| Formula | Space group | Case | Functional | Remark | Defect formation energy [eV] |
|---|---|---|---|---|---|
| Hf4S3Se3Te2 | P1 | neutral S vacancy (site 3 of 3), 24-atom cell, from the pure elements | rev-vdW-DF2 | doubtful: it includes the strain energy of another functional's geometry | 4.64 |
| Li2SrAsH | Cmcm | neutral H vacancy, 40-atom cell, from the pure elements | PBEsol+D3(BJ) | doubtful: it includes the strain energy of another functional's geometry | 1.21 |
| rhombohedral SrBa<sub>4</sub>Te<sub>5</sub> | R-3m, No. 166 | F<sub>i</sub><sup>×</sup>, 30-atom supercell, referenced to the pure elements | PET-MAD-S 1.6 (machine-learned potential) | - | -3.88 |
| orthorhombic RhW<sub>3</sub>B<sub>3</sub> | Cmcm, No. 63 | W<sub>Rh</sub><sup>×</sup>, 42-atom supercell, referenced to the pure elements | DFT-r2SCAN | - | 1.22 |
| rhombohedral Zn<sub>5</sub>Mg<sub>2</sub>STe<sub>6</sub> | R3m, No. 160 | V<sub>Te</sub><sup>×</sup> (site 1 of 6), 42-atom supercell, referenced to the pure elements | DFT-PBEsol | - | 2.57 |
| hexagonal Zr<sub>4</sub>Mg<sub>3</sub> | P6<sub>3</sub>/m, No. 176 | V<sub>Mg</sub><sup>×</sup>, 28-atom supercell, Zr-rich conditions | PET-OMat-S (machine-learned potential) | - | 1.63 |
| TiFeSi | Pnma | neutral Fe vacancy, 24-atom cell, from the pure elements | r2SCAN+rVV10 | - | 1.78 |
| cubic Zr<sub>6</sub>ScN<sub>8</sub> | Fm-3m, No. 225 | V<sub>N</sub><sup>×</sup> (6-fold site), 30-atom supercell, referenced to the pure elements | MACE-MPA-0 (machine-learned potential) | - | 4.40 |